First-principles data

pyrargyrite (Ag3SbS3) (R3c) by DFT (r2SCAN) -> density 5.63 g/cc, decomposition energy (negative if stable) 9 meV atom⁻¹, crystal binding energy relative to isolated atoms 3.07 eV/atom [experiment: density 5.8 g/cm³ (pyrargyrite, specific gravity)]
tetragonal NbSeTa (#129) by optB86b-vdW -> density 10.42 g/cc, density of states at the Fermi level 0.603 per eV per atom
triclinic AsP2SbSe6 (#1) by vdW-DF-cx -> density 4.88 g/cc, decomposition energy (negative if stable) 33 meV atom⁻¹
cubic B6Co21Ta2 (#225) by DFT (r2SCAN) -> density 9.69 g/cc, decomposition energy (negative if stable) 10 meV atom⁻¹, crystal binding energy relative to isolated atoms 5.46 eV/atom, density of states at the Fermi level 0.72 per eV per atom